compound	space group	method	remark	result
AlCsAs$_{2}$O$_{7}$	No. 2	r2SCAN shifted to the HSE06 gap	-	RI at 589 nm (vibration direction 38° from b) 1.70; index of refraction at 3° to the a-axis for a wavelength of 589 nm 1.70; refractive index at 47° from [001] at a wavelength of 589 nm 1.73
CsCrNpS4	P-1	r2SCAN+rVV10	-	spontaneous magnetization 0.37 T
C$_{14}$H$_{18}$Br$_{2}$N$_{2}$	No. 1	r2SCAN+rVV10 shifted to the HSE06 gap	-	RI at 589 nm (vibration direction 34° from b) 1.63; refractive index at 31° from [001] at a wavelength of 589 nm 1.89; index of refraction at 36° to the a-axis for a wavelength of 589 nm 2.00
ErYCu2O4	P-3m1	HSE06	4f levels left out	calculated E$_{g}$^dir 4.07 eV
Ba2Ag6AuZn	C2/m	r²SCAN	-	ε″ (interband, 3 eV) 3.8; ε″ (interband, 5 eV) 4.3
CuBa$_{2}$TeO$_{6}$	No. 139	r2SCAN shifted to the HSE06 gap	-	energy at which direct absorption first reaches 1 per micrometre 3.14 eV; calculated onset energy in excess of the band gap E$_{g}$ 0.17 eV; energy at which direct absorption first reaches 10 per micrometre 3.22 eV; α at 589 nm (direct transitions only) 0.00 per μm; ideal solar cell efficiency for a 0.5 μm thick absorber with direct absorption only 3.1 %
La$_{3}$GeBi	No. 63	r2SCAN+rVV10	-	La-5d N(E$_{F}$) per eV per La atom 0.87; La-4f N(E$_{F}$) per eV per La atom 0.066; Ge-4s N(E$_{F}$) per eV per Ge atom 0.009; Ge-4p N(E$_{F}$) per eV per Ge atom 0.16; Bi-6s N(E$_{F}$) per eV per Bi atom 0.004; Bi-6p N(E$_{F}$) per eV per Bi atom 0.072
SnGaCu$_{2}$Te$_{4}$	No. 121	r2SCAN+rVV10	metallic, and in good metals electrons carry most of the heat	Pugh ratio (K/G) 4.30; P-wave velocity V$_{P}$ 3.35 km s⁻¹; shear sound velocity 1.41 km s⁻¹; Debye velocity 1.60 km s⁻¹; T$_{D}$ 154 K; κ$_{ph}$,min 0.36 W/m-K
Y2Pd9Cu	P4/mmm	r²SCAN	-	ΔH$_{f}$ -0.58 eV atom⁻¹
Pd$_{4}$NbTa	No. 47	r²SCAN	-	compression modulus 217 GPa
Sn$_{5}$Pt$_{3}$Y$_{2}$	No. 72	r²SCAN	-	resistivity × MFP, worst axis 40.9 ×10⁻¹⁶ Ω m²
Pd$_{2}$RuY$_{5}$	No. 55	r²SCAN	-	bandwidth of hyperbolic dispersion 0.00 eV; ⟨ε$_{2}$^inter⟩ (800–2500 nm) 37